- amorphous InGaZnO4 of low density (4.75 g/cm³), O atom (bonded to 2 Ga and 1 Zn at 1.86 to 1.97 Å), defect-free, quenched sample 1: r²SCAN (remark: such values missed their lab check; a learned potential made the glass) C_Q(¹⁷O) 5.03 MHz, asymmetry parameter of the nuclear quadrupole interaction 0.17